First-principles data

Formula; Symmetry; System; Method; Remark; Result
loss of one O atom from adsorbed MoO2 to the Mo(110) surface, leaving MoO* and O*, at an oxygen precoverage of 10.7 atoms per nm²; -; 1.12 nm² cell; optB88-vdW//rev-vdW-DF2; "the same calculation in rev-vdW-DF2 missed its lab check on clean surfaces' barriers; the layer rearranges into a higher form than its reference, and a lower one may exist; the layer has a lower arrangement that the search missed; the barrier may be too high, as the path starts above the reactants' lowest state; the saddle has no imaginary mode on a rigid slab; the barrier may be too low, as DFT didn't follow the whole path"; activation barrier from the adsorbed reactant 0.85 eV
zinc(II) selenide; F-43m; 30° Shockley partial dislocation, Burgers vector 1/6⟨112⟩, line along ⟨110⟩, glide plane (111), lowest core structure found, dipole array with cores 19 Å apart; r2SCAN; the same calculation in HSE06 missed its lab check; "highest filled level above the bulk valence band (over both cores, with a bulk gap of 1.88 eV) 0.57 eV; lowest empty level above the bulk valence band (over both cores, with a bulk gap of 1.88 eV) 1.77 eV"
(001)-oriented polar orthorhombic Hf0.5Zr0.5O2 (space group Pca2_1) between short-circuited (110)-oriented tungsten electrodes; -; 8 cation planes thick, ordered alloy, bcc W strained to fit the film, abrupt single-domain model, polarization counted from cubic fluorite, with 1/2 O removed for each outermost cation at its top interface, at the top electrode; PBEsol on r2SCAN+rVV10 geometries; "the same calculation in r2SCAN+rVV10 missed its lab check; includes any change in the interface's bonding"; change in the electron barrier on polarization switching (pointing away from the electrode minus toward it) 0.50 eV
gas-phase ion-pair dissociation e⁻ + W(O)H → WO⁺ + H⁻ + e⁻; -; -; r2SCAN-D4//ωB97X-D3(BJ); not checked against measurements; thermochemical threshold energy at 0 K 10.00 eV